Computed values

O substituting for Si at the (110) antiphase boundary in SiC [#216] (after sliding sideways from the ideal structure, charge 0) was studied in r2SCAN, where its magnetic moment of O at the site nearest the fault plane equals 0.00 μ_B and its magnetic moment of the oxygen atom at a site remote from the fault plane equals 0.01 μ_B.

Within r2SCAN+rVV10 on rescaled PBEsol geometries, the O adatom on the (111) surface of Ni [#225] (unreconstructed, with the A step (close-packed, with a square microfacet), on the vicinal (557) surface with terraces 12.0 Å wide, one O per 7.3 Å of step, with O in the terrace's middle, in an hcp hollow, bonded to 3 Ni of the terrace) is found to have a μ(O) of 0.2 μ_B.

Within r2SCAN, interstitial O in Co [Fm-3m] (108-site supercell) is found to have a μ(O) of 0.17 μ_B.